Simulation summary

bare, unpassivated (100) TiN, N atom (in C2H6N; bonded to 2 C, and to Ti of the surface) of the adsorbed product of the step HfCp(NMe2)3 → Hf(C5H5)(NMe2)2* + NMe2*, adsorbed at an areal density of 0.86/nm² by r2SCAN ΔSCF on r2SCAN+rVV10 geometries (remark: not checked against measurements; the program warned about the relaxation's electronic state; the product may have lower forms) → initial-state part of the N 1s shift (relative to N bonded to 2 C and Hf in gaseous HfCp(NMe2)3, after adding the adsorbate-free surface's work function) -0.31 eV
SiO$_2$/Si$_3$N$_4$, N atom (bonded to 3 Si at 1.67 to 1.84 Å; 1.8 Å from the defect's centre; 1.8 Å into the amorphous Si3N4 from the interface) at a Si dangling bond (backed by two N and one O) (charge 0; spin moment 1 μB; 0.7 Å into the amorphous Si3N4 from the interface) in a stack by PBEsol ΔSCF on HSE06 geometries (remark: atoms' shifts narrowly missed their lab check; one small model of the interface) → N 1s initial-state shift with respect to the average binding energy in the interior of the amorphous Si$_3$N$_4$ without the defect 0.10 eV, N 1s CLS, screening part (ref. mean line inside defect-free a-Si$_3$N$_4$) 0.03 eV
Si3N4 on the polar faces of Al0.25Ga0.75N, N atom (bonded to 1 Si at 1.84 Å, 1 Al at 1.91 Å and 2 Ga at 1.98 to 2.06 Å; 5.1 Å from the defect's centre; 0.7 Å into the Al0.25Ga0.75N from the interface at the N face (000-1) of Al0.25Ga0.75N) at an N vacancy (charge +2; spin moment 1 μB; 1.8 Å into the amorphous Si3N4 from the interface at the N face (000-1) of Al0.25Ga0.75N) in a stack by PBEsol ΔSCF on HSE06 geometries (remark: atoms' shifts narrowly missed their lab check; one small model of the interface; not converged with the cell's size) → N 1s chemical shift due to initial-state effects, relative to the same atom in the defect-free system 2.28 eV
bare, unpassivated (10$\bar{1}$0) AlN, surface N atom (bonded to 3 Al, and to W of the adsorbate; 0.1 Å above the adsorbate-free surface's top heavy atom) beside intact adsorbed WF6, adsorbed at an areal density of 1.08/nm² by r2SCAN ΔSCF on r2SCAN+rVV10 geometries (remark: its lab check passed, but had no case like this; partly dissociated, with a bond stretched by over 18%; at best metastable, as a reacted form is lower) → initial-state contribution to the N 1s core-level shift relative to the substrate peak 1.95 eV